crystal	case	functional	remark	log10 of the fractional coverage of physisorbed or chemisorbed intact molecules in equilibrium with the gas at 250 °C, not counting reactions
aminated m-HfO2(001) with 3.8 bridging NH2/nm² and 3.8 bridging OH/nm²	MoOCl4 adsorbed, 10 Pa gas pressure, 1.06 nm² cell	transition-state theory on HSE06-D3(BJ)//r2SCAN+rVV10	not checked against measurements; the slab has a lower form	-0.4